DFT results

HSE06-D3(BJ) on r²SCAN+rVV10 geometries run on bilayer of α-In2Se3 (fourfold side up) on α-In2Se3 (fourfold side down) in AbBcA AcBbA stacking, under 1 GPa of vertical compressive stress, atomic planes lettered upward, capitals mark anions (remark: not checked against measurements; a layer's own planes slip at some shifts, so it may keep its form only by symmetry; sensitive to the layer spacing, which this method didn't relax) finished: energy (enthalpy) relative to AbBcA BaCcB stacking = 231.46 meV per unit cell
LAK ΔSCF on r²SCAN geometries run on amorphous phase of In-Ga-Zn-O with 1:3:2 cation stoichiometry, O atom (neighbours Ga at 1.83 Å (which has 4 O), Ga at 1.85 Å (4 O), Zn at 1.96 Å (4 O)), pristine, quenched model 7 (remark: not checked against measurements; a learned potential made the glass) finished: core-level O 1s binding-energy shift (relative to its element's mean in the defect-free film) = 0.60 eV